Computed values

## In3Al3N5As (space group Cm, No. 8)
BLYP results
remark: doubtful: it includes the strain energy of another functional's geometry
ΔHf: -0.46 eV atom⁻¹

## CdZn3STe3 (space group Amm2)
MACE-MPA-0 (machine-learned potential) results
ΔHf: -0.54 eV atom⁻¹

## BaCaPb2Sn4O12 (space group P4/mmm, No. 123)
r2SCAN results
ΔHf: -2.00 eV atom⁻¹

## TiCuNi4 (space group R3m, No. 160)
PBEsol results
ΔHf: -0.20 eV atom⁻¹

## Ag12AlGa5 (space group P-62m, No. 189)
PBEsol results
ΔHf: -0.08 eV atom⁻¹

## Ba2SrCaTe4 (space group P2/m, No. 10)
WC results
remark: doubtful: it includes the strain energy of another functional's geometry
ΔHf: -1.72 eV atom⁻¹

## Nb2Mo3Si10 (space group Fmmm)
PET-OMat-S (machine-learned potential) results
ΔHf: -0.46 eV atom⁻¹

## Cd4SSeTe2 (space group Amm2, No. 38)
r2SCAN results
remark: doubtful: it includes the strain energy of another functional's geometry
ΔHf: -0.64 eV atom⁻¹

## Rb2KCu3AsP (space group R3m, No. 160)
WC results
remark: doubtful: it includes the strain energy of another functional's geometry
ΔHf: -0.25 eV atom⁻¹

## Mo2Cr2CN3 (space group P3m1, No. 156)
r2SCAN results
ΔHf: -0.37 eV atom⁻¹

## In2SeS (space group P63mc)
r2SCAN+D3(BJ) results
ΔHf: -0.71 eV atom⁻¹

## Pt3RhNi2Al6 (space group I4mm, No. 107)
PBEsol results
ΔHf: -0.87 eV atom⁻¹

## Hf2TaAu (space group P4/mmm, No. 123)
PBEsol results
ΔHf: -0.26 eV atom⁻¹

## V5InB2 (space group Immm, No. 71)
r2SCAN+D3(BJ) results
ΔHf: -0.24 eV atom⁻¹

## CrClBr2 (space group C2/m, No. 12)
rev-vdW-DF2 results
ΔHf: -1.11 eV atom⁻¹

## Cu2SiSe2S (space group Cmc21, No. 36)
r2SCAN results
ΔHf: -0.41 eV atom⁻¹

## ScPtCu (space group I4mm, No. 107)
PBEsol results
ΔHf: -0.72 eV atom⁻¹

## Cs3InBr4 (space group I4/mmm)
LDA results
remark: doubtful: it includes the strain energy of another functional's geometry
ΔHf: -1.67 eV atom⁻¹

## RhPt8Al2 (space group C2/m, No. 12)
PET-OMat-S (machine-learned potential) results
ΔHf: -0.46 eV atom⁻¹

## PdCuGa (space group I4mm, No. 107)
PBEsol results
ΔHf: -0.36 eV atom⁻¹

## Sr4NbSb3O14 (space group Cm, No. 8)
SOGGA11 results
remark: doubtful: it includes the strain energy of another functional's geometry
ΔHf: -1.88 eV atom⁻¹

## Pd2CdIn5 (space group Amm2, No. 38)
PET-OMat-S (machine-learned potential) results
ΔHf: -0.28 eV atom⁻¹

## Ta2WGe3Si3 (space group C2, No. 5)
r2SCAN results
ΔHf: -0.19 eV atom⁻¹

## Fe4CoGa (space group Cm)
MACE-MPA-0 (machine-learned potential) results
ΔHf: -0.08 eV atom⁻¹

## CdBi2S4 (space group C2/m, No. 12)
PBEsol results
ΔHf: -0.47 eV atom⁻¹

## MgSc2In (space group Pmmm, No. 47)
r2SCAN+SOC results
ΔHf: -0.33 eV atom⁻¹

## YB2C (space group Pbam, No. 55)
MS-B86bl results
remark: doubtful: it includes the strain energy of another functional's geometry
ΔHf: -0.58 eV atom⁻¹

## InAlS3 (space group Cmc21, No. 36)
rVV10 results
ΔHf: -0.95 eV atom⁻¹

## Ta5Nb3 (space group P4/mmm, No. 123)
PET-OMAD-S (machine-learned potential) results
ΔHf: 0.00 eV atom⁻¹

## TaVPd10 (space group C2/m)
BEEF-vdW results
ΔHf: -0.28 eV atom⁻¹

## Pd4Ni2Pt3 (space group Fmm2, No. 42)
HSE06 results
remark: doubtful
ΔHf: -0.21 eV atom⁻¹

## NaHgF3 (space group R3c, No. 161)
LDA results
remark: doubtful: it includes the strain energy of another functional's geometry
ΔHf: -2.07 eV atom⁻¹